## Zn₂SrO₃ (space group #71)
DFT-r2SCAN results
energy above hull: 33 meV/atom
cohesive energy: 4.27 eV/atom
density: 5.99 g/cm³

## CuSrP (space group #194)
DFT-r2SCAN results
remark: may be too low, without LO-TO splitting
highest phonon frequency: 321 cm-1